Task: estimate the DFT (r2SCAN) result for Pb on Si's site in α-quartz SiO2 [P3221] (in its lowest form at each charge) (remark: not checked against measurements).
Answer: minimum principal component of the elastic dipole tensor for q = 0 (positive = expansive) 0.1 eV, middle principal value of the elastic dipole tensor Pij at q = 0 (positive = expands the crystal) 3.9 eV and largest principal value of the elastic dipole tensor in charge state 0 (positive for lattice expansion) 7.5 eV

Task: estimate the DFT (r2SCAN) result for the Mo_Ge defect in rutile GeO2 (in its lowest form at each charge) (remark: the supercell may bias an open shell's anisotropy; not checked against measurements).
Answer: lowest eigenvalue of the elastic dipole tensor in charge state +1, with the Fermi level at the VBM (positive for lattice expansion) 7.0 eV, P2 (principal elastic dipole components ordered P1 ≤ P2 ≤ P3, positive = expansive), q = +1, EF = E_VBM 7.4 eV and highest principal component of the elastic dipole tensor, P_max (charge state +1, Fermi level at the valence band maximum, positive for expansion of the host) 14.4 eV

Q: What does hybrid DFT (HSE06) give for Si on Al's site next to interstitial H in alpha-Al2O3 [R-3c] (in its lowest form at each charge) (remark: not checked against measurements)?
A: The minimum principal component of the elastic dipole tensor for q = 0 (positive = expansive) is 0.4 eV, the middle principal value of the elastic dipole tensor Pij at q = 0 (positive = expands the crystal) is 7.1 eV and the largest principal value of the elastic dipole tensor in charge state 0 (positive for lattice expansion) is 24.4 eV.

Task: estimate the DD-r²SCAN result for the (In_Si–As_Si) defect complex in Si (in its lowest form at each charge).
Answer: minimum principal component of the elastic dipole tensor for q = 0 (positive = expansive) 7.9 eV, middle principal value of the elastic dipole tensor Pij at q = 0 (positive = expands the crystal) 8.5 eV and largest principal value of the elastic dipole tensor in charge state 0 (positive for lattice expansion) 8.5 eV

Q: What does DD-r²SCAN give for the Ni_i defect in GaN (in its lowest form at each charge) (remark: not checked against measurements)?
A: The lowest eigenvalue of the elastic dipole tensor in charge state +1, with the Fermi level at the VBM (positive for lattice expansion) is 12.5 eV, the P2 (principal elastic dipole components ordered P1 ≤ P2 ≤ P3, positive = expansive), q = +1, EF = E_VBM is 13.8 eV and the highest principal component of the elastic dipole tensor, P_max (charge state +1, Fermi level at the valence band maximum, positive for expansion of the host) is 16.6 eV.

Q: What does DFT (r2SCAN) give for the (F_i–O_C) defect complex in 4H-SiC [P63mc, No. 186] (in its lowest form at each charge) (remark: not checked against measurements)?
A: The lowest eigenvalue of the elastic dipole tensor in charge state +1, with the Fermi level at the VBM (positive for lattice expansion) is 6.3 eV, the P2 (principal elastic dipole components ordered P1 ≤ P2 ≤ P3, positive = expansive), q = +1, EF = E_VBM is 10.0 eV and the highest principal component of the elastic dipole tensor, P_max (charge state +1, Fermi level at the valence band maximum, positive for expansion of the host) is 25.0 eV.

Task: estimate the DFT (r2SCAN) result for the N_i defect in monoclinic ZrO2 (in the lowest form on its migration path) (remark: not checked against measurements).
Answer: lowest eigenvalue of the elastic dipole tensor in charge state +3, with the Fermi level at the VBM (positive for lattice expansion) 3.5 eV, P2 (principal elastic dipole components ordered P1 ≤ P2 ≤ P3, positive = expansive), q = +3, EF = E_VBM 10.3 eV and highest principal component of the elastic dipole tensor, P_max (charge state +3, Fermi level at the valence band maximum, positive for expansion of the host) 16.3 eV

Q: What does DFT (r2SCAN) give for the (O_N–B_Al) defect complex in AlN (in its lowest form at each charge) (remark: not checked against measurements)?
A: The lowest eigenvalue of the elastic dipole tensor in charge state -1, with the Fermi level at the VBM (positive for lattice expansion) is -11.1 eV, the P2 (principal elastic dipole components ordered P1 ≤ P2 ≤ P3, positive = expansive), q = -1, EF = E_VBM is -7.8 eV and the highest principal component of the elastic dipole tensor, P_max (charge state -1, Fermi level at the valence band maximum, positive for expansion of the host) is 8.2 eV.

Q: What does DFT (r2SCAN) give for the He_i defect in C54 TiSi2 (in the lowest form on its migration path) (remark: a rival form or path lies close; not checked against measurements)?
A: The P_min, lowest principal value of the elastic dipole tensor Pij (P > 0 for expansion) is 8.0 eV, the second-largest principal component of the elastic dipole tensor (positive if the defect expands the lattice) is 10.4 eV and the maximum eigenvalue of the elastic dipole tensor Pij (positive = expansive) is 13.0 eV.

Task: estimate the DFT-PBEsol result for the Au_i defect in monoclinic HfO2 [P21/c, No. 14] (in the lowest form on its migration path) (remark: a rival form or path lies close; not checked against measurements).
Answer: lowest eigenvalue of the elastic dipole tensor in charge state +3, with the Fermi level at the VBM (positive for lattice expansion) 9.7 eV, P2 (principal elastic dipole components ordered P1 ≤ P2 ≤ P3, positive = expansive), q = +3, EF = E_VBM 17.2 eV and highest principal component of the elastic dipole tensor, P_max (charge state +3, Fermi level at the valence band maximum, positive for expansion of the host) 22.9 eV

Task: estimate the DFT (r2SCAN) result for the (C_O–C_O) defect complex in monoclinic Ga2O3 (in its lowest form at each charge) (remark: not checked against measurements).
Answer: lowest eigenvalue of the elastic dipole tensor in charge state +2, with the Fermi level at the VBM (positive for lattice expansion) 2.2 eV, P2 (principal elastic dipole components ordered P1 ≤ P2 ≤ P3, positive = expansive), q = +2, EF = E_VBM 12.0 eV and highest principal component of the elastic dipole tensor, P_max (charge state +2, Fermi level at the valence band maximum, positive for expansion of the host) 17.9 eV

Q: What does hybrid DFT (HSE06) give for the Al_Si defect in hafnon (HfSiO4) (in its lowest form at each charge) (remark: not checked against measurements)?
A: The lowest eigenvalue of the elastic dipole tensor in charge state -1, with the Fermi level at the VBM (positive for lattice expansion) is 5.9 eV, the P2 (principal elastic dipole components ordered P1 ≤ P2 ≤ P3, positive = expansive), q = -1, EF = E_VBM is 5.9 eV and the highest principal component of the elastic dipole tensor, P_max (charge state -1, Fermi level at the valence band maximum, positive for expansion of the host) is 13.1 eV.

Q: What does DD-r²SCAN give for the C_N defect in beta-Si3N4 (in its lowest form at each charge) (remark: not checked against measurements)?
A: The lowest eigenvalue of the elastic dipole tensor in charge state -1, with the Fermi level at the VBM (positive for lattice expansion) is 0.7 eV, the P2 (principal elastic dipole components ordered P1 ≤ P2 ≤ P3, positive = expansive), q = -1, EF = E_VBM is 8.9 eV and the highest principal component of the elastic dipole tensor, P_max (charge state -1, Fermi level at the valence band maximum, positive for expansion of the host) is 9.3 eV.

Q: What does hybrid DFT (HSE06) give for the (V_Y–Ge_Y) defect complex in cubic Y2O3 (in the lowest form on its migration path) (remark: a rival form or path lies close; not checked against measurements)?
A: The lowest eigenvalue of the elastic dipole tensor in charge state -2, with the Fermi level at the VBM (positive for lattice expansion) is -6.9 eV, the P2 (principal elastic dipole components ordered P1 ≤ P2 ≤ P3, positive = expansive), q = -2, EF = E_VBM is -3.0 eV and the highest principal component of the elastic dipole tensor, P_max (charge state -2, Fermi level at the valence band maximum, positive for expansion of the host) is 0.4 eV.

Task: estimate the DFT (r2SCAN) result for the (H_i–V_O) defect complex in bixbyite In2O3 [Ia-3, No. 206] (in its lowest form at each charge) (remark: the pair may not be bound; not checked against measurements).
Answer: lowest eigenvalue of the elastic dipole tensor in charge state +3, with the Fermi level at the VBM (positive for lattice expansion) 7.8 eV, P2 (principal elastic dipole components ordered P1 ≤ P2 ≤ P3, positive = expansive), q = +3, EF = E_VBM 10.6 eV and highest principal component of the elastic dipole tensor, P_max (charge state +3, Fermi level at the valence band maximum, positive for expansion of the host) 12.4 eV

Q: What does hybrid DFT (HSE06) give for the Ag_C defect in cubic diamond (C) (in its lowest form at each charge) (remark: the spin is unsure)?
A: The lowest eigenvalue of the elastic dipole tensor in charge state +1, with the Fermi level at the VBM (positive for lattice expansion) is 29.2 eV, the P2 (principal elastic dipole components ordered P1 ≤ P2 ≤ P3, positive = expansive), q = +1, EF = E_VBM is 43.6 eV and the highest principal component of the elastic dipole tensor, P_max (charge state +1, Fermi level at the valence band maximum, positive for expansion of the host) is 43.6 eV.